Crystal & Space group & Functional & Nearest neighbours (La–Au) [Å] & Nearest neighbours (Ca–Au) [Å] \\
\hline
tetragonal CaLa$_4$Au$_5$ & P4/mmm & r2SCAN & 3.21 & 3.22 \\